Computed values

* RhZrAs (F-43m, #216): derived from the RPA on a second structure type (on r²SCAN's orbitals) absolute RPA energy difference from the ZrBeSi-type form 201 meV per atom
* CaCuBi (F-43m): derived from the RPA on a second structure type (on r²SCAN's orbitals) absolute RPA energy difference from the ZrBeSi-type form 23 meV per atom
* half-Heusler YNiBi (F-43m): derived from the RPA on a second structure type (on r²SCAN's orbitals) absolute RPA energy difference from the ZrBeSi-type form 187 meV per atom
* CuMgP (F-43m, #216): derived from the RPA on a second structure type (on r²SCAN's orbitals) absolute RPA energy difference from the ZrBeSi-type form 53 meV per atom
* RhYTe (F-43m, #216): derived from the RPA on a second structure type (on r²SCAN's orbitals) absolute RPA energy difference from the ZrBeSi-type form 134 meV per atom
* half-Heusler BiPtY: derived from the RPA on a second structure type (on r²SCAN's orbitals) absolute RPA energy difference from the ZrBeSi-type form 268 meV per atom